Calculated properties

Within r2SCAN+DMFT at 600 K with a fixed double counting, paramagnetic, Ti4Ta7Mn (P4/mmm) (double counting: fixed, bands: r2scan, kelvin: 600) is found to have a paramagnetic DMFT band gap of 0.0 eV, a DMFT quasiparticle mass enhancement m*/m_b of 1.13, a DMFT Sommerfeld coefficient per mole of formula units of 42.7 mJ/(mol K²), a largest PM-state long-lived site magnetic moment along one axis calculated with DMFT of 0.65 μB and a maximum root-mean-square z component of the instantaneous local moment in DMFT of 2.11 μB.

ThHf2Fe9 (R-3m) (double counting: fixed, kelvin: 600) was studied in r2SCAN+DMFT at 600 K with a fixed double counting, paramagnetic, where its paramagnetic DMFT band gap equals 0.0 eV, its largest PM-state long-lived site magnetic moment along one axis calculated with DMFT equals 1.31 μB and its maximum root-mean-square z component of the instantaneous local moment in DMFT equals 2.13 μB.

Fe2Rh3Si (R-3m) was studied in r2SCAN+DMFT at 600 K with a fixed double counting, paramagnetic, where its paramagnetic DMFT band gap equals 0.0 eV, its maximum root-mean-square z component of the instantaneous local moment in DMFT equals 2.86 μB and its largest PM-state long-lived site magnetic moment along one axis calculated with DMFT equals 2.65 μB.

Within PBEsol+DMFT at 600 K with a fixed double counting, paramagnetic, Li5Fe4Co2As6 (P2) (double counting: fixed, kelvin: 600) is found to have a paramagnetic DMFT band gap of 0.0 eV, a DMFT quasiparticle mass enhancement m*/m_b of 2.60, a DMFT Sommerfeld coefficient per mole of formula units of 62.3 mJ/(mol K²), a largest PM-state long-lived site magnetic moment along one axis calculated with DMFT of 1.30 μB and a maximum root-mean-square z component of the instantaneous local moment in DMFT of 2.14 μB.